Computed values

Ba5 Bi1 Ga1 O2 Sr1 (Pmm2) by DFT-r2SCAN (remark: doubtful: the cell and its end members may not have kept one structure) → ΔE_mix vs. P4/mmm Ba₆GaBiO₂ and P4/mmm Sr₆GaBiO₂ 9.263 meV per atom